When a substitutional As impurity at the Ge site (AsGe) (next to 4 Si) in Ge2Si7Sn3 (Cm, No. 8) (1/6 substitution) is calculated with PBEsol, the density of states within about 0.4 eV of the Fermi level is 0.210 states/eV per atom. When a substitutional F impurity at the C site (FC) in NaCl-type hafnium(IV) carbide (with 12.5% fluorine) is calculated with LDA, the density of states within about 0.4 eV of the Fermi level is 0.228 states/eV per atom. We ran WC on a substitutional Zn impurity at the Al site (ZnAl) in TiMo5Al2 intermetallic (P-4m2, No. 115) (with 25% zinc) and found that its density of states within about 0.4 eV of the Fermi level is 0.797 states/eV per atom. When a substitutional Fe impurity at the Cr site (FeCr) in CrMnAl intermetallic (I4mm, No. 107) (1/9 substitution) is calculated with HSE03, the density of states within about 0.4 eV of the Fermi level is 0.564 states/eV per atom.